Within r²SCAN on r²SCAN+rVV10 geometries, a surface Ru atom (bonded to 9 Ru, and to Cl and Ta of the adsorbate; 0.1 Å above the adsorbate-free surface's top heavy atom; one of 2 alike) beside intact adsorbed TaCl5 on bare Ru(0001) (coverage 0.99 per nm²) is found to have a Bader charge of Ru (ground state) of 0.00 e and a Bader charge of Ru (with the core hole, counting its charge) of -0.26 e.
one Ru atom on free-standing monolayer 1H-MoS2 with one S vacancy in the upper face, at 4% biaxial tension (where it lands from above) was studied in r²SCAN+rVV10, where its Bader charge of Ru equals 0.06 e, its Hirshfeld moment of Ru equals 1.90 μB, its net spin moment equals 2 μB and its shortest Ru-Mo distance equals 2.61 Å.
Within r²SCAN on r²SCAN+rVV10 geometries, a surface Ru atom (bonded to 6 Al and 4 Ru, and to 2 C of the adsorbate; 0.2 Å above the adsorbate-free surface's top heavy atom) beside intact adsorbed tricarbonyl(2,3-dimethylbutadiene)ruthenium on bare RuAl(110) (coverage 1.00 per nm²) (remark: at best metastable, as a reacted form is lower) is found to have a Bader charge of Ru (ground state) of -1.00 e and a Bader charge of Ru (with the core hole, counting its charge) of -1.00 e.
Within r²SCAN, the point defect Ru_{Si} in MoSi2 (moly disilicide) (I4/mmm) is found to have a Bader charge of Ru of -0.49 e, a magnetic moment of Ru of 0.0 μB, a relaxation volume of 5.1 Å³, a shortest Ru-Mo distance of 2.46 Å and a shortest Ru-Si distance of 2.52 Å.
Within r²SCAN, a single interstitial Ru atom in a-InGaZnO4 (charge state q = +4, lowest-energy site per supercell, averaged over supercells) (remark: a learned potential made the glass) is found to have a Bader charge of Ru of 1.84 e and a net spin moment of 2 μB.
Ruthenium diffusing by the vacancy mechanism in Os (osmium) (P6_3/mmc) (substitutional on the Os site, paired with V_Os) was studied in r²SCAN, where its Bader charge of Ru (in the lowest state) equals 0.10 e, its magnetic moment of Ru (in the lowest state) equals 0.0 μB, its relaxation volume (in the lowest state) equals -4.7 Å³ and its shortest Ru-Os distance (in the lowest state) equals 2.66 Å.